α-gallium nitride, nitrogen self-interstitial, charge +1, spin 1, about Cs symmetry, nucleus: Ga with 4 N at 1.92 to 1.95 Å, 4.56 Å from the atom with the most spin, mean of 2 alike; HSE06 hybrid DFT (remark: the isotropic part lacks core polarization); A_iso(⁶⁹Ga): 5.43 MHz; anisotropic part (A∥ − a_iso)/2 of the ⁶⁹Ga hyperfine interaction: 0.87 MHz